First-principles data

When an isolated slab with 6 metal-atom layers built from bulk P21/c Hf0.5Zr0.5O2 in the (001) orientation (2×1 cell with Hf and Zr in alternating planes, unpassivated surfaces, 1 Sr replacing Hf and 1 O vacancy per 53-Å² cell, dopants in the outer cation layer at the side with the lower vacuum level before doping) is calculated with r2SCAN on r2SCAN+rVV10 geometries (remark: the same calculation in r2SCAN+rVV10 missed its lab check; includes a lasting rearrangement of the host), the segregation energy from the film's middle (negative if favorable) is -2.413 eV per Sr.